Computed values

## 3R-MoTe2 (R3m), Te vacancy, site 3a at 0 0 0.25
r2SCAN+rVV10 with HSE06 band edges results
remark: further charges may be stable
zero phonon line (hole capture at charge -1): 0.82 eV
relaxation energy (hole capture at charge -1): 0.12 eV
mean phonon energy (hole capture at charge -1): 17 meV
lower bound on the Huang Rhys factor (hole capture at charge -1): 7.4
classical barrier to nonradiative capture (hole capture at charge -1): 0.97 eV
emission peak if radiative (hole capture at charge -1): 0.69 eV

## (0001)-oriented SmSI surface (#166), I-terminated, with Sm beneath, from the bulk band edges
DFT-HSE06 results
remark: 4f levels left out
ionization energy: 6.70 eV

## (110)-oriented AuSc3O6 surface (#2), O-terminated, with O and O beneath, from the bulk band edges
DFT-r2SCAN results
electron affinity: 4.43 eV

## (01-12)-oriented Tl2Zr3OF12 surface (#166), Tl2F2-terminated, with 2 F, Zr, F, TlF2 and F beneath, from the bulk band edges
DFT-r2SCAN results
electron affinity: 2.04 eV

## DyPSe3S (#2), Se vacancy defect (v_Se), crystallographic site 2i, (x, y, z) = (0.07, 0.04, 0.73)
r2SCAN+rVV10 with HSE06 band edges results
remark: further charges may be stable
unpaired electrons (charge +2): 0.00
unpaired electrons (charge +1): 1
unpaired electrons (charge 0): 0.00

## (110)-oriented ThIn3 surface (#221), terminated by a half-occupied layer of In, with ThIn beneath
DFT-r2SCAN results
tensile surface stress averaged over directions: 0.9 N/m

## (001)-oriented double perovskite strontium yttrium niobate surface, O-terminated, with 2 Sr beneath and, on the other side, terminated by 2 O, with YNb beneath
DFT-r2SCAN results
mean surface energy: 1.14 J/m²
filled surface states above valence top: 0.76 eV
mean tensile surface stress averaged over directions: 0.9 N/m

## (010)-oriented La3BiO3 surface (#12), La3BiO3-terminated, with La3BiO3 beneath
DFT-r2SCAN results
outer atoms move out from slab middle (La): -0.15 Å
outer atoms move out from slab middle (Bi): 0.01 Å

## LuV0.5Mn0.5O3 (Pnma), random alloy
r2SCAN+U results
volume: 11.0 Å³/atom

## 2H-molybdenum disulphide, substitutional Cr on the Mo site (Cr_Mo)
r2SCAN+rVV10 with HSE06 band edges results
emission width at 300 K (hole capture at charge -1): 0.22 eV

## SrAl2S4 (strontium thioaluminate) (#70), hole trapped by its own lattice distortion
DFT-r2SCAN results
trapping energy: 0.33 eV
level above valence band: 1.37 eV
distortion energy: 1.04 eV

## double perovskite calcium orthotellurate, substitutional Sb on the Te site (Sb_Te)
DD-RSH-CAM results
remark: further charges may be stable
transition level above valence band (+1/0): 2.01 eV
transition level below conduction band (+1/0): 5.27 eV
transition level above valence band (0/-1): 2.16 eV
transition level below conduction band (0/-1): 5.12 eV

## (100)-oriented ThPtSn surface (#216), terminated by a half-occupied layer of Pt, with ThSn beneath, from the bulk band edges
DFT-HSE06 results
electron affinity: 3.31 eV

## GdAl0.875Sc0.125O3 (Pnma), random alloy
DFT-r2SCAN results
mean nearest neighbour distances (Al–O): 1.92 Å
mean nearest neighbour distances (Sc–O): 2.04 Å

## (110)-oriented C15 Laves phase CeIr2 surface, terminated by a half-occupied layer of Ir, with CeIr beneath
DFT-r2SCAN results
tensile surface stress averaged over directions: 0.9 N/m

## (10-2)-oriented Rb2LiLa(BO3)2 surface (#14), Li-terminated, with O beneath, from the bulk band edges
DFT-r2SCAN results
electron affinity: 0.05 eV